Simulation summary

[r2SCAN meta-GGA] 1T-VS2 (P-3m1, #164), S 2p core electrons, reference: 2H-TaS2, in space group 194: EB referred to the Fermi level = 160.89 eV, binding energy shift ΔEB = 0.08 eV, ΔBE (initial-state contribution) = 0.41 eV, relaxation contribution to the binding energy shift = -0.34 eV
[r2SCAN+U] rhombohedral Zn2FeSbO6 (R3, #146): spontaneous polarization = 56.9 μC/cm², upper-bound estimate of the polarization reversal barrier Eb = 17.0 meV per atom, polar well depth ΔE per atom (upper bound) = 15.7 meV per atom, upper limit of the intrinsic coercive field = 12.7 MV/cm, energy difference ΔE (non-polar reference minus polar structure) = 15.7 meV per atom